V_O near the nitrided SiO2/polar-face 4H-SiC interface, 2.3 Å inside amorphous SiO2 from interface 2 between nitrided SiO2 and the (000-1) C face of 4H-SiC, 2-fold Si-coordinated site / TASK (remark: one site in one model; a metastable level in HSE06; not converged with the cell's size; the same calculation in HSE06 missed its lab check) / E_t − E_v (+2/+1), 4H-SiC 1.09 eV